Nb2Ge [I4/mcm], neutral Ge monovacancy, cell size N_atoms = 24 / HSE / D(E) averaged from about 0.4 eV below to about 0.4 eV above EF: 0.605 states/eV per atom
Pd4Ag2Cu3 [C2/m] / HSE / D(E) averaged from about 0.4 eV below to about 0.4 eV above EF: 0.262 states/eV per atom
C54 TiSi2, Lu-for-Ti substitution, substituted fraction x = 1/12 / r²SCAN / D(E) averaged from about 0.4 eV below to about 0.4 eV above EF: 0.366 states/eV per atom
Ti3TaC2N2 [R-3m], neutral Ta monovacancy, cell size N_atoms = 32 / HSE / D(E) averaged from about 0.4 eV below to about 0.4 eV above EF: 0.247 states/eV per atom
LiIrBi2O6 [R3], Sb-for-Bi substitution (site 2 of 2), substituted fraction x = 1/6 / r²SCAN+SOC / D(E) averaged from about 0.4 eV below to about 0.4 eV above EF: 0.320 states/eV per atom
PdCuAl2 [P4/mmm], Pt-for-Cu substitution, substituted fraction x = 1/8 / HSE / D(E) averaged from about 0.4 eV below to about 0.4 eV above EF: 0.176 states/eV per atom
NiSiP2 [P-4m2], neutral P on the Ni site, cell size N_atoms = 32 / GGA-PBEsol / D(E) averaged from about 0.4 eV below to about 0.4 eV above EF: 0.330 states/eV per atom
La2PdZnAs2O2 [P-4m2], Se-for-As substitution, substituted fraction x = 1/8 / rVV10+U / D(E) averaged from about 0.4 eV below to about 0.4 eV above EF: 0.333 states/eV per atom
Pd4Ag [C2/m], Li-for-Pd substitution (next to 4 Ag and 8 Pd), substituted fraction x = 1/28 / r²SCAN+D3(BJ) / D(E) averaged from about 0.4 eV below to about 0.4 eV above EF: 1.271 states/eV per atom
WMo3 [Pm-3n], neutral Mo on the W site, cell size N_atoms = 32 / BEEF-vdW / D(E) averaged from about 0.4 eV below to about 0.4 eV above EF: 0.638 states/eV per atom
Y2CuGeBi [P63/mmc], neutral Cu vacancy, 30-atom cell / HSE / D(E) averaged from about 0.4 eV below to about 0.4 eV above EF: 0.142 states/eV per atom
Y4PoTe3 [Pm-3m] / HSE / D(E) averaged from about 0.4 eV below to about 0.4 eV above EF: 0.602 states/eV per atom / Voigt–Reuss–Hill shear modulus: 18.15 GPa / E_Hill: 49.79 GPa / νH: 0.372
Mn2FeSn3 [Cmmm], Cd-for-Sn substitution (site 1 of 2), substituted fraction x = 1/18 / rev-vdW-DF2 / D(E) averaged from about 0.4 eV below to about 0.4 eV above EF: 0.680 states/eV per atom / DOS spin polarization near EF: -31.81 % / net spin magnetisation per cell: 37.86 μB / highest spin magnetic moment among all atomic sites: 2.597 μB
La2Cu3Ga [Fmmm] / GGA-PBEsol / D(E) averaged from about 0.4 eV below to about 0.4 eV above EF: 0.817 states/eV per atom
Hf2TaNb3C6 [P-3m1] / r²SCAN / D(E) averaged from about 0.4 eV below to about 0.4 eV above EF: 0.308 states/eV per atom
W2Mo5CrN8 [P3m1], P substituting for N (site 2 of 8), 3.12% P / HSE / D(E) averaged from about 0.4 eV below to about 0.4 eV above EF: 0.338 states/eV per atom
Sr2IrCd2 [C2/m] / TM / D(E) averaged from about 0.4 eV below to about 0.4 eV above EF: 0.524 states/eV per atom
Ti3Pd5 [P4/mmm], In-for-Ti substitution (next to 10 Pd and 4 Ti), substituted fraction x = 1/12 / GGA-PBEsol / D(E) averaged from about 0.4 eV below to about 0.4 eV above EF: 0.794 states/eV per atom
Fe4PtPd [F-43m], Au-for-Fe substitution, dopant: Au, 25% / r²SCAN / D(E) averaged from about 0.4 eV below to about 0.4 eV above EF: 0.541 states/eV per atom / DOS spin polarization near EF: -48.05 % / net spin magnetisation per cell: 9.536 μB / highest spin magnetic moment among all atomic sites: 3.069 μB
Hf8Ni6CuAu [Cm] / OFR2 / D(E) averaged from about 0.4 eV below to about 0.4 eV above EF: 0.713 states/eV per atom
VHfTaC3 [P3m1], neutral Hf monovacancy (site 1 of 2), cell size N_atoms = 48 / TM / D(E) averaged from about 0.4 eV below to about 0.4 eV above EF: 0.291 states/eV per atom
RbPdCuF5 [Imma], neutral Pd on the Cu site, cell size N_atoms = 32 / r²SCAN (remark: doubtful) / D(E) averaged from about 0.4 eV below to about 0.4 eV above EF: 0.133 states/eV per atom / DOS spin polarization near EF: -60.26 % / net spin magnetisation per cell: 0.968 μB / highest spin magnetic moment among all atomic sites: 1.420 μB
Nb2WSi3Ge3 [C2] / HSEsol / D(E) averaged from about 0.4 eV below to about 0.4 eV above EF: 0.228 states/eV per atom / Voigt–Reuss–Hill shear modulus: 155.7 GPa / E_Hill: 371.1 GPa / ω_max(Γ) of the simulation cell: 388.7 cm-1 / νH: 0.191 / longitudinal acoustic velocity (polycrystalline average): 6.918 km/s
Rh15IrPt20 [Cm] / HISS / D(E) averaged from about 0.4 eV below to about 0.4 eV above EF: 1.014 states/eV per atom